DFT results

LaScO3 (P-6m2) by DFT (LDA) => harmonic mean of the directional hole effective masses 1.490 m_0